(1 1 2) PtRuP8F24 surface [Cmm2]; r2SCAN+rVV10; surface energy σ: 0.11 J/m²